First-principles data

[HSE06 on r2SCAN+rVV10 geometries] antipolar orthorhombic (Pbca) Hf0.5Zr0.5O2 with Sr on 3.12% of the cation sites and compensating vacancies on 1.56% of the O sites, clamped to the polar phase's (111) plane at +3% biaxial strain, in its own lowest orientation, one quasi-random Zr16Hf15SrO63 cell (remark: not checked against measurements): highest filled level relative to the polar Pca21 film's (aligned at the anions) = -0.05 eV, lowest empty level relative to the polar Pca21 film's (aligned at the anions) = 0.17 eV
[HSE06 on r2SCAN+rVV10 geometries] antipolar orthorhombic (Pbca) HfO2 with La on 6.25% of the cation sites and compensating vacancies on 1.56% of the O sites, clamped to the polar phase's (111) plane at -2% biaxial strain, in its own lowest orientation, one quasi-random Hf30La2O63 cell (remark: not checked against measurements): highest filled level relative to the polar Pca21 film's (aligned at the anions) = 0.01 eV, lowest empty level relative to the polar Pca21 film's (aligned at the anions) = -0.04 eV
[HSE06 on r2SCAN+rVV10 geometries] polar orthorhombic (Pca21) ZrO₂ with Ce on 12.5% of the cation sites, clamped to the polar phase's (111) plane at 0% biaxial strain, in its own lowest orientation, one quasi-random Zr28Ce4O64 cell (remark: not checked against measurements): highest filled level relative to the polar Pca21 film's (aligned at the anions) = 0.00 eV, lowest empty level relative to the polar Pca21 film's (aligned at the anions) = 0.00 eV
[HSE06 on r2SCAN+rVV10 geometries] Sc-doped m-HfO₂ (P21/c), 6.25 cat% Sc, with 1.56% compensating O vacancies, clamped to the polar phase's (001) plane at +1% biaxial strain, in its own lowest orientation, one quasi-random Hf30Sc2O63 cell (remark: not checked against measurements): highest filled level relative to the polar Pca21 film's (aligned at the anions) = -0.04 eV, lowest empty level relative to the polar Pca21 film's (aligned at the anions) = 0.15 eV